ωB97M-V/SMD//B3LYP-D4 gives the first transition state in the aqueous cleavage of the B-N bond of B(NH2)2-NHB(NH2)2 (a cluster model of boron nitride) by H3PO4 (3 further explicit waters, etchant at 1 mol/L, associative path; at this point: B-O forms and H transfer) a B-N Wiberg bond order (bond to the leaving group) of 1.05, an IAO-derived charge of the boron center of 0.78 e, a leaving-nitrogen IAO charge of -0.83 e and a Wiberg bond order (WBO) of the forming boron–oxygen bond of 0.24.

r²SCAN+rVV10 with HSE06 band edges + a hydrogenic model with r²SCAN's band mass predicts that N_Te in rhombohedral Bi2Te3 (Wyckoff position 6c, coordinated by 3 Bi and 2 Te at 3.36 Å on average) (remark: spin-orbit coupling matters here, and is left out; this method missed its lab check) has a charge-state transition level (0/−1) referenced to the VBM of 0.00 eV and a charge-state transition level (0/−1) under the CBM of 0.84 eV.

rev-vdW-DF2//r²SCAN+rVV10 predicts that the reaction Si2H5* → SiH2* + SiH3* (decomposition of an adsorbed fragment; the group's SiH3 moves to a surface Ge atom that is three or more bonds from its site, and its Si atom bonds to a surface Ge atom that is two bonds from its site) at the two atoms of one dimer (Ge-Si2H5 and Ge-H) on (001)-(2×1) surface of Si with a Ge surface layer one atom thick, clean away from the reaction site (2.36 nm² surface cell) (remark: not checked against measurements; the reference surface relaxed to a lower form) has a reaction energy for forming the product at the most favourable site found of -0.30 eV.

LAK on r²SCAN geometries predicts that a Ga atom (bonded to 4 O at 1.83 to 1.88 Å) in amorphous In-Ga mixed oxide with a molar In-to-Ga ratio of 1:2 (defect-free, melt-quenched sample 7) (remark: such values missed their lab check; a learned potential made the glass) has a C_Q (e²qQ/h) of ⁷¹Ga of 23.2 MHz.

HSE06 on r²SCAN geometries gives c-BN:Si (F-43m) with Si_N on 3.12% of N sites, 2.7×10²¹ cm⁻³ (ordered neutral dopants, r2SCAN lattice parameters of the pristine host, site symmetry 3m, spin-orbit coupling neglected) (remark: not checked against measurements; another form is close in energy, and other methods may prefer it) a calculated mean energy of the lowest minority-spin Si p level in the gap (above the valence band edge) of 1.96 eV, a calculated bottom of the lowest minority-spin Si p level in the gap (above the valence band edge) of 1.78 eV, a calculated top of the lowest minority-spin Si p level in the gap (above the valence band edge) of 2.23 eV, a filling of the lowest minority-spin Si p level in the gap of 100 % and a share on Si of the lowest minority-spin Si p level in the gap of 27 %.

r²SCAN+rVV10 gives the reaction Si-O + H2S → Si-SH + H-O of one molecule with one Si-O bond in Si2N2O (amorphous) (in the transition state, for a 1.64 Å bond chosen as representative, where the Si under attack is bound to 1 O and 3 N and the departing O to 2 Si at 114° to the bond) (remark: a learned potential made the glass; the highest of 2 saddles; the attacked bond doesn't fully break) a Bader charge on Si at the site of attack of 3.03 e, a partial charge (Bader) on the leaving O of -1.54 e, a q_Bader(S of the molecule) of -0.48 e and a Bader charge of the transferred hydrogen of 0.58 e.

DFT-PBEsol gives Ru at the coincidence boundary between Mo (110) and Ti (0001) (one solute per 1.05 nm² of interface, lattice-matched at 15:14 surface cells with a 0.4° twist, mismatch strain of 1.4% and -0.6% taken up by Ti) (remark: the same calculation in r2SCAN missed its lab check; an idealized interface, with no sites tried inside the Ti; the partner has distorted; may depend strongly on the coverage; a lower, rearranged form isn't counted) a Rice-Wang change in work of separation per solute atom, solute on the Ti fracture surface (negative if embrittling) of 1.66 eV.

r²SCAN with semicore states gives a Ga atom (bonded to 4 O at 1.84 to 1.88 Å) (the lower in coupling of 2 such) in amorphous In-Ga mixed oxide with a molar In-to-Ga ratio of 1:5 (defect-free, melt-quenched sample 8) (remark: such values missed their lab check; a learned potential made the glass) a C_Q (e²qQ/h) of ⁷¹Ga of -17.4 MHz.

r²SCAN molecular dynamics predicts that one impact of a neutral 25 eV Xe atom on Mo(110), with half a layer of O in threefold hollows (2×1) (incident along the normal, aimed at a point 0.1 Å from the highest Mo atom, on a line that passes 1.77 Å from O 1.1 Å above the top and 1.78 Å from O 1.1 Å above the top, slab at 0 K) (remark: not checked against measurements; one trajectory, not a mean) has a kinetic energy retained by the reflected xenon of 1.41 eV, a percentage of initial kinetic energy retained by the reflected xenon of 5.6 %, an exit angle of the scattered Xe from the surface normal of 24 deg and a lab-frame scattering angle of reflected Xe w.r.t. its incident direction of 156 deg.

DD-RSH-CAM predicts that Bi_Y in rhombohedral YOF (remark: spin-orbit coupling matters here, and is left out; a charge may not be stable; the host's gap may be too wide) has a charge-state transition level (+1/0) referenced to the VBM of 2.51 eV and a charge-state transition level (+1/0) under the CBM of 6.01 eV.

ωB97M-V/C-PCM//B3LYP-D4 gives the aqueous-phase oxidation of Si(OH)F2-GeH3 (a cluster representing SiGe) at the Si-Ge bond by the HO2⁻ ion (3 more waters included explicitly, 1 mol dm⁻³ etchant, oxidation proceeds stepwise) (remark: this method missed its lab check; the change with temperature is unreliable; another of the molecules may react from a side branch more easily; rough, as its top isn't a saddle; ωB97M-V's barriers for Ge and SiGe are far above those from measured etch rates) a log10 of the reaction rate per bond in 1/s from the Eyring equation at 80 °C with 1 M etchant of 5.1.

HSE06//r²SCAN+rVV10 gives the reaction HF(g) → HF(surface, split or whole) on tetragonal SrTiO3(001) (SrO termination), clean at the outset, carrying 0.8 adsorbed HF per nm² (1.21 nm² surface cell) (remark: not checked against measurements) an integral reaction energy at this coverage, averaged from zero coverage of -2.16 eV.

DD-PBE0 on HSE06 geometries predicts that Ge on Al's site next to a vacancy of N in wurtzite AlN (P63mc) (charge +1, spin 1/2, about Cs symmetry, nucleus: Al with 4 N at 1.88 to 1.90 Å, 6.17 Å from the atom with the most spin, mean of 2 alike) has a ²⁷Al CQ of 1.54 MHz and a spin density integrated over the atom's Voronoi cell of 0.005 electrons.

PBEsol ΔSCF on HSE06 geometries predicts that an O atom (bonded to 2 Al at 1.79 to 1.81 Å and 1 Zn at 1.92 Å; bonded to the added Zn; 5.2 Å into the amorphous Al2O3 from the interface) at Zn on Al's site (charge -1; 5.2 Å into the amorphous Al2O3 from the interface) in a stack of all-amorphous Al2O3-on-InGaZn4O7 stack (remark: atoms' shifts narrowly missed their lab check; one small model of the interface) has an O 1s core-electron binding energy shift (ΔCEBE), zeroed at the interior average of the amorphous Al2O3 film without the defect of -0.61 eV, an O 1s initial-state shift with respect to the average binding energy in the interior of the amorphous Al2O3 without the defect of -0.40 eV and a final-state relaxation component of the oxygen 1s photoemission shift from the average line inside the amorphous Al2O3 before the defect is introduced of -0.21 eV.

LDA on r²SCAN+rVV10 geometries gives wurtzite AlN with Cd replacing Al at the 180° domain wall on (11-20) (inversion domain boundary of armchair type, q = -1, areal defect density 1/(107 Å²)) (remark: not checked against measurements; uncorrected for its images' field, which can attract the wall) an energy of attraction between the defect and the domain wall (negative if they repel) of 0.024 eV and an absolute value of the defect energy difference between the two domains of 0.000 eV.

PBEsol (partly with r²SCAN force constants) + T-matrix gives Sr_Mg in MgO (Fm-3m) (charge-neutral) (remark: not checked against measurements) a first (lowest) phonon-scattering resonance frequency, from phase shifts, whether sharp or broad of 5.0 THz.

r²SCAN with HSE06 band edges gives Se on O's site in ZrSiO4 (I41/amd) (remark: the host's gap may be too narrow) a charge-state transition level (+3/+1) referenced to the VBM of 2.09 eV, a charge-state transition level (+3/+1) under the CBM of 4.36 eV, a charge-state transition level (+1/0) referenced to the VBM of 2.13 eV and a charge-state transition level (+1/0) under the CBM of 4.32 eV.

ωB97X-D3(BJ) gives the activated complex in the gas-phase protolytic reaction between Si(CH3)(OH)3 and H2O that yields Si(OH)4 and CH4 (on the S = 0 spin surface) an abs(ν_imag) of 1223 cm-1, a d(Si–H) of the additional bond between the reactants of 1.79 Å, a Mayer bond order of the additional Si–H bond between the two reactants of 0.16 and a Hirshfeld charge of the first reactant fragment of 0.00 e.

r²SCAN+rVV10 predicts that the band of the antisymmetric Ge-H stretch of GeH3 bonded to Si (4 modes per cell) at the reacting site after the step Ge2H6(g) → GeH3* + GeH3* (at an adatom and the nearest rest atom (bare Si and bare Si)) on clean Si(111)-2×2 with adatoms (1.5 nm² cell) (remark: the product may have lower forms) has a harmonic wavenumber of the lowest mode in the band of 2128 cm-1 and a harmonic wavenumber of the highest mode in the band of 2143 cm-1.

r²SCAN ΔSCF on r²SCAN+rVV10 geometries gives a C atom (in CH3In; bonded to 3 H and In) of reacted InMe3 (split into CH3In (on Co and Si), CH3 (on Co and Si) and CH3 (on Si)) on adsorbate-free (111) surface of CoSi2 with Si/Co/Si as its top three atomic layers (at a coverage of 0.91/nm²) (remark: not checked against measurements; other products may be lower) a chemical shift ΔEb of the C 1s core level, vacuum-referenced by adding the adsorbate-free surface's work function, relative to C bound to 3 H and In in an isolated In(CH3)3 molecule of -0.50 eV, an initial-state part of the C 1s shift (relative to C bonded to 3 H and In in gaseous InMe3, after adding the adsorbate-free surface's work function) of 1.59 eV and a final-state (screening) part of the C 1s shift (relative to C bonded to 3 H and In in gaseous InMe3, after adding the adsorbate-free surface's work function) of -2.09 eV.

a mean-field microkinetic model on rev-vdW-DF2 (worse than guessing on published processes) gives the CoCp(CO)2/Si2Cl6/H2 thermal ALD process for CoSi on Co/Si-terminated CoSi(100) (doses: 10 Pa for 2 s then 100 Pa for 10 s then 100 Pa for 10 s, with 5 s purges) (remark: this model missed its lab check; growth from the precursor alone may be false; the model has no sink for the precursor's carbon, so any that stays limits growth; no sign that the precursor is stable; some by-products' volatility is assumed; rests on which adsorbates are assumed to crowd each other; the precursor may go on decomposing, so the real window may end far lower; the film may be impure) an atomic layer deposition window, upper temperature (scanned 50–400 °C) of 300 °C.

TASK predicts that interstitial O near the interface of HfO2 on Si(001) (0.6 Å into the Si from interface 2, the lower (001) face of Si against HfO2, bonded to 2 Si at charge 0, bonded to 1 Hf + 1 Si at charge -2) (remark: one site in one model; one charge is only metastable; its rebonding leaves an atom further out short of a bond; its depth differs with its charge; the same calculation in HSE06 missed its lab check) has a Fermi energy relative to the Si VBM at which charge states 0 and -2 are equally stable of 1.26 eV.

HISS predicts that C_O in hexagonal La2O3 (P-3m1) (total magnetic moment 1 μB for q = -1 and 0 μB for q = -2) (remark: such values missed their lab check) has a photoluminescence linewidth at 0 K for recombination of a conduction-band electron with the defect in charge state -1 of 0.42 eV.

DFT-HSE06 predicts that the Cu_i-In_Hf associate in monoclinic HfO2 (P21/c) (charge -1, spin 1/2, about C1 symmetry, nucleus: Hf with 7 O at 2.07 to 2.28 Å and 1 Cu at 2.69 Å, 2.69 Å from the atom with the most spin) (remark: hardly checked against measurements for such a metal; this charge is never the stable one; the orbital term is left out, and may be large; the isotropic part lacks core polarization) has a hafnium-177 hyperfine interaction tensor eigenvalue closest to zero of -2.60 MHz, a principal component of A(¹⁷⁷Hf) with the second-largest magnitude of -5.07 MHz and a hafnium-177 hyperfine interaction tensor eigenvalue farthest from zero of 6.61 MHz.

a mean-field microkinetic model on optB88-vdW//rev-vdW-DF2 (worse than guessing on published processes) gives Rh deposition on an Rh(100) substrate by thermal ALD with sequential exposures to Rh(CH2CHCH2)3 and then H2O (doses: 10 Pa for 2 s then 100 Pa for 10 s, with 5 s purges) (remark: this model missed its lab check; the precursor already loosens a ligand as it lands; the model has no sink for the precursor's carbon, so any that stays limits growth; saturation is unsure, as dense layers rebuild the surface; no growth of Rh, with solid C favoured; that may be false, as this functional puts deposition too far uphill) a net growth per cycle of rhodium at a deposition temperature of 100 °C of 0.00 atoms/nm².

r²SCAN+rVV10 gives the band of the bend of OH bonded to Ti (mixed with the Ti-O stretch of OH bonded to Ti; the 4th highest in wavenumber of 4 such; one mode per cell) on hydroxylated anatase TiO2(001), with 4.7 terminal OH per nm² (cell area 1.3 nm²) (remark: the real surface's full reconstruction is left out; less sure, as it couples to atoms that were held) a portion of the band attributable to the stated motion of 45 %.

DFT-HSE06 gives F on O's site next to F on O's site in HfZrO4 (Pc) (polar orthorhombic phase, Hf and Zr in alternate (001) planes, charge +1, spin 1/2, on the O site with 1 Hf and 2 Zr at a mean 2.11 Å and the O site with 2 Hf and 1 Zr at a mean 2.11 Å, about C1 symmetry, nucleus: Zr with 7 O at 2.03 to 2.30 Å, 3.47 Å from the atom with the most spin) (remark: hardly checked against measurements for such a metal; this charge is never the stable one; much of the isotropic part may be the PAW potential's error; the isotropic part is numerically unsure by about 3 MHz; the orbital term is left out, and may be large; the isotropic part lacks core polarization) an isotropic hyperfine parameter a for zirconium-91 of -7.04 MHz.

DFT-PBEsol predicts that Sc_Fe in bcc Fe (Im-3m) (remark: the same calculation in RPBE missed its lab check) has a relaxation volume of 6.6 Å^3, a rate of change of formation energy with (110) in-plane biaxial tensile strain of -115 meV/% and a strain derivative of the defect formation energy under uniaxial tension along [100] of -28 meV/%.

ωB97M-V//r²SCAN+rVV10 with a CCSD(T) cluster correction gives the reaction O-Cu(dmap)* + H2 → O-CuH* + Hdmap (co-reactant's ligand exchange; following O-H* + Cu(dmap)2 → O-Cu(dmap)* + Hdmap; the grafted Cu is bonded to one O and one OH of the surface; dmap = 1-dimethylamino-2-propoxo) on α-cristobalite SiO2(101) with single silanols (one OH per surface Si) at 4.9 per nm² (1.63 nm² surface cell) (remark: not checked against measurements; the reference surface relaxed to a lower form) an adsorption energy before reaction, E(adsorbed) − E(separated) of -0.06 eV.

r²SCAN-D4/SMD//B3LYP-D4 predicts that Ge-O bond breaking by H2O2(aq), without O-O scission, in GeO2 modeled as a Ge(OGeH3)(OH)2-OGeH3 cluster (3 extra explicit H2O, [etchant] = 1 M, associative pathway) (remark: this method missed its lab check) has a ΔG(separated reactants → product complex) at 25 °C of 22.0 kJ mol⁻¹.

ωB97X-D3(BJ) predicts that the oxidative addition reaction CuI + CH3CH2I → Cu(C2H5)I2 in the gas phase has a q_Hirshfeld(Cu) in the first reactant of 0.36 e, an internuclear distance of the reacting C–I bond in the second reactant of 2.13 Å, a Mayer bond order of the reacting C-I bond in the second reactant of 1.03 and a Hirshfeld atomic charge of C at the reaction center in reactant 2 of -0.08 e.

rev-vdW-DF2 predicts that the reaction NH3* + Cl* → NH2* + HCl* on Al/Cu-terminated η2-CuAl(001) (axes b < c < a) (remark: not checked against measurements) has a ΔrE for separately adsorbed species of 1.31 eV.